PBEsol on r2SCAN geometries gives Cu-site Y in amorphous Cu50Ta50 (mean over sites) (remark: the same calculation in r2SCAN missed its lab check; a learned potential made the glass; only 1 site gave a value; sites were chosen for an easy hop of the host's atom) a vacancy-hop activation energy relative to Cu self-diffusion (migration barrier difference minus binding energy) of -0.55 eV.
r2SCAN+rVV10 predicts that a single Co adatom on Cu(111) with Ga in a quarter of its top layer (remark: the added element's arrangement is assumed) has a distance to the closest Cu atom at the transition state for the easiest surface hop of 2.29 Å, an adatom z coordinate at the saddle point of the easiest hop, with the clean surface's topmost atom at z = 0 of 1.65 Å, a net atomic charge from Bader analysis at the saddle of the easiest hop of 0.18 e and an adatom spin moment magnitude (Hirshfeld) at the lowest-barrier hopping saddle point of 2.11 Bohr magnetons.
PW6B95-D3(BJ)//ωB97X-D3(BJ) predicts that the gas-phase protolysis MoCl5 + CH3CH2OH → Mo(CH3CH2O)Cl4 + HCl (remark: the same calculation in ωB97M-V missed its lab check on activation energies) has a Δ‡H at 298 K (doublet PES, referenced to separated reactants) of -3.8 kJ mol⁻¹.
PBEsol on HSE06 geometries predicts that interstitial nitrogen next to manganese on the gallium site in GaN (charge -1, spin 2, about Cs symmetry, nucleus: Mn with 5 N at 1.92 to 2.12 Å, part of the defect and with the most spin) (remark: transition-metal guests' couplings missed their lab check; the orbital term is left out, and may be large) has an isotropic ⁵⁵Mn HFC a_iso of -86.4 MHz and an A_aniso(⁵⁵Mn) (A∥ = A_iso + 2A_aniso) of 23.7 MHz.
r²SCAN gives crystalline InGaZnO4 (R3m) at a substitutional Re doping level of 1.4×10²¹/cm³ (In-site fraction 11.1%) (crystal with Ga and Zn in separate layers, periodic array of neutral dopants, at the undoped r2SCAN lattice, no spin-orbit coupling) (remark: the same calculation in HSE06 missed its lab check) an increase in the optical gap ΔEg,opt (undoped host, rigid bands, equal electron density) of 1.350 eV, an optical mass m_opt of the unperturbed host bands filled to the same electron concentration of 0.467 m₀ and an unscreened free-carrier plasma energy from rigid filling of the undoped host's conduction bands to the same electron concentration of 2.01 eV.
r2SCAN+rVV10 on rescaled r2SCAN geometries gives sulfur trapped by the nitrogen vacancy in AlTiN2 (I41/amd) (S next to 3 Al and 3 Ti and 2 N, including the vacancy's formation, S taken from S2 gas, removed N referred to the pure element) (remark: not checked against measurements) a solution energy without ZPE correction of 3.32 eV and an E_sol incl. r2SCAN ZPE of 3.38 eV.
harmonic transition-state theory on r2SCAN+rVV10//rev-vdW-DF2 predicts that CO2* → CO* + O* on Ni/Si-terminated NiSi(111) with 8.6 CO/nm² preadsorbed (1.16 nm² cell) (remark: the same calculation in rev-vdW-DF2 missed its lab check on clean surfaces' barriers; the layer rearranges into a higher form than its reference, and a lower one may exist; the surface itself rearranges) has a log10 kb (s⁻¹ per site, unit coverages) at 300 °C of 4.7.
r2SCAN+rVV10//rev-vdW-DF2 predicts that IrF6 on F-precovered Ir(211) (11.0 F/nm²) (1.09 nm² cell) (remark: a rough estimate, and no saddle; the path's top lies elsewhere) has an energy barrier for the molecule to penetrate the adlayer, relative to the gas phase of 0.05 eV.